clean Ta(110) surface, surface Ta atom (bonded to H and 10 Ta, and to 2 B of the adsorbate; level with the adsorbate-free surface's top heavy atom; one of 2 alike) beside reacted B2H6 (split into 2 × BH2 (on Ta) and 2 × H (on Ta)), coverage = 0.81/nm2 by PBEsol ΔSCF on r²SCAN+rVV10 geometries (remark: its lab check passed, but had no case like this; other products may be lower) => core-level Ta 4f7/2 binding energy (from the Fermi level, calibrated to one measured line) 21.89 eV, core-level Ta 4f7/2 binding-energy shift (relative to the substrate's own line) 0.32 eV